Computed values

DD-PBE0 on HSE06 geometries run on wurtzite ZnO (space group P63mc), vacancy of Zn, charge +1, spin 3/2, about C3v symmetry, nucleus: Zn with 4 O at 1.96 to 1.98 Å, 4.84 Å from the atom with the most spin, mean of 6 alike (remark: the isotropic part lacks core polarization) finished: isotropic ⁶⁷Zn hyperfine coupling a = -0.56 MHz, axial ⁶⁷Zn hyperfine coupling b (A∥ = a + 2b) = 0.10 MHz
HSE06 hybrid DFT run on indium gallium zinc oxide (space group #10), complex of a zinc-on-gallium antisite defect and a zinc-on-gallium antisite defect, Ga and Zn ordered in rows, charge -1, spin 1/2, about Cs symmetry, nucleus: Zn with 4 O at 1.94 to 2.00 Å, 2.46 Å from the atom with the most spin (remark: the isotropic part lacks core polarization) finished: isotropic ⁶⁷Zn hyperfine coupling a = -24.3 MHz, axial ⁶⁷Zn hyperfine coupling b (A∥ = a + 2b) = 2.95 MHz